Simulation summary

Within r2SCAN meta-GGA, CuSc$_8$Te$_3$ (Pm) is found to have a shortest Sc–Cu distance of 2.73 Å and a shortest Sc–Te distance of 2.85 Å.